Calculated properties

β-gallium oxide, (O_i + In_Ga) complex, ground-state structure at each charge state q by HSE06 (remark: it may have changed its form; not checked against measurements) -> change in formation energy at -2% biaxial strain in the (001) plane (charge -2, Fermi level at the valence band top) 378 meV